Formula  Case  Theory  Remark  ΔE_rxn (species adsorbed separately) [eV]
reaction Al(CH3CH(CH2)CH3)(acac)* → Al(CH3CH(CH2)CH3)* + acac* on Al/Cu-terminated η2-CuAl(001) (axes b < c < a)  acac: acetylacetonate  r²SCAN+rVV10//rev-vdW-DF2  this method puts whole depositions too far uphill  1.46